At the DFT (LDA) level, NbAl6 [C2/m] shows a density of states within about 0.2 eV of the Fermi energy of 0.492 states/eV per atom. At the DFT-PBEsol level, tetragonal O4 Rb3 Rh1 [No. 139] shows a density of states within about 0.2 eV of the Fermi energy of 0.544 states/eV per atom, a spin polarization near the Fermi level of 98.91 % and a largest local magnetic moment (spin contribution) of 0.902 Bohr magnetons. According to DFT-PBEsol, hexagonal Ag1 Sn1 Y1 [No. 186] has a density of states within about 0.2 eV of the Fermi energy of 0.176 states/eV per atom. According to BLYP, tetragonal Fe4 Ga1 Ti3 [No. 123] has a density of states within about 0.2 eV of the Fermi energy of 0.443 states/eV per atom. According to DFT-PBEsol, Lu2Re2C3 [C2/m] has a density of states within about 0.2 eV of the Fermi energy of 0.350 states/eV per atom. At the r2SCAN+D3(BJ) level, monoclinic Fe1 Ta1 Te3 [No. 11] (ferromagnetic order) shows a density of states within about 0.2 eV of the Fermi energy of 0.510 states/eV per atom, a spin polarization near the Fermi level of -23.54 % and a largest local magnetic moment (spin contribution) of 2.573 Bohr magnetons. At the DFT-PBEsol level, orthorhombic C2 Fe1 Y1 [No. 38] shows a density of states within about 0.2 eV of the Fermi energy of 0.581 states/eV per atom, a mean Fermi speed of 2.058 10⁵ m/s, a spin polarization near the Fermi level of -21.43 %, a G_H of 85.96 GPa, a VRH-averaged elastic modulus E of 222.0 GPa and a largest local magnetic moment (spin contribution) of 0.692 Bohr magnetons. According to LDA (VWN), orthorhombic Cu3 V1 [No. 59] has a density of states within about 0.2 eV of the Fermi energy of 0.553 states/eV per atom. At the DFT-HSE06 level, cubic Hf1 Ta1 W2 [No. 225] shows a density of states within about 0.2 eV of the Fermi energy of 0.870 states/eV per atom and a mean Fermi speed of 7.138 10⁵ m/s. According to DFT-PBEsol, tetragonal Au1 Ba1 Ge2 Pd1 [No. 119] has a density of states within about 0.2 eV of the Fermi energy of 0.571 states/eV per atom. At the DFT-HSE06 level, MoPt2 [P6/mmm] shows a density of states within about 0.2 eV of the Fermi energy of 0.501 states/eV per atom and a mean Fermi speed of 7.041 10⁵ m/s. At the r2SCAN+SOC level, Zr3V3Ir2 [Pmm2] shows a density of states within about 0.2 eV of the Fermi energy of 0.935 states/eV per atom.